DFT results

Calculations on CaMg26O27 [Fm-3m] with r2SCAN+rVV10 yield a rigidity modulus of 133 GPa and an E-modulus of 314 GPa. Calculations on hexagonal intermetallic CoRu3 [P63/mmc] with DFT-r2SCAN yield a rigidity modulus of 158 GPa and an E-modulus of 401 GPa.